Task: estimate the r2SCAN+rVV10 result for NH3 on clean monoclinic ZrO2(-111) (molecular adsorbate, areal density 0.75 nm⁻²).
Answer: shortest N_ads–Zr_surf bond distance 2.38 Å, shortest N-H···O hydrogen bond length, from adsorbate H to acceptor O 2.20 Å and maximum change in N–H bond length upon adsorption 0.012 Å